Simulation summary

- lanthanum gold silicide (LaAuSi) (space group P-6m2), (11-20) facet, 6.5 Å film: r2SCAN meta-GGA density of states within about 0.2 eV of the Fermi level 0.571 states/eV per atom
- potassium manganese hydride (K₂MnH₆) (space group Fm-3m): r2SCAN meta-GGA energy of formation -0.24 eV per atom
- Ca₅Au₂ intermetallic (space group C2/c), (001) facet, 3.8 Å film: TASK work function 2.24 eV
- gold aluminum sulfide (AuAlS₂) (space group P2/c), (010) facet, 10.6 Å film: HSE06 hybrid DFT surface energy 0.13 J/m²